First-principles data

compound & symmetry & system & functional & result \\
\hline
monoclinic HfZrTi₂Ge₂Si₆ & C2 & - & GGA-PBE & cell volume per atom 15.8 Å³/atom \\
beta-iron monoboride(001) surface & - & film 7.9 angstroms in thickness & r2SCAN meta-GGA & density of states within about 0.2 eV of the Fermi energy 0.439 states/eV per atom; spin polarisation near the Fermi level -35.93 %; maximum local spin moment 2.491 Bohr magnetons \\